Calculated properties

Formula	Symmetry	System	Theory	Remark	Arrhenius activation energy of the Sc net-transport diffusion coefficient (not the tracer one) at 300 °C [eV]	log10 of the mass-transport (non-tracer) diffusion coefficient of Sc in cm²/s at 100 °C	log10 of the mass-transport (non-tracer) diffusion coefficient of Sc in cm²/s at 300 °C	log10 of the mass-transport (non-tracer) diffusion coefficient of Sc in cm²/s at 400 °C
ScAl	Pm-3m, No. 221	Al-rich by 0.2 at.%	PBEsol + transition-state theory with r2SCAN vibrations	the same calculation in r2SCAN missed its lab check on diffusion in compounds; a lower path may exist	1.86	-28.5	-19.8	-17.4